r²SCAN+U predicts that Sr10FeRu4O20 (I4/m) has a nearest neighbours (Ru–O) of 1.92 Å, a nearest neighbours (Fe–O) of 1.98 Å and a nearest neighbours (Sr–O) of 2.44 Å.
DFT (r2SCAN) gives BaPtAu3 (P63/mmc) a nearest neighbours (Pt–Au) of 2.72 Å and a nearest neighbours (Ba–Au) of 3.37 Å.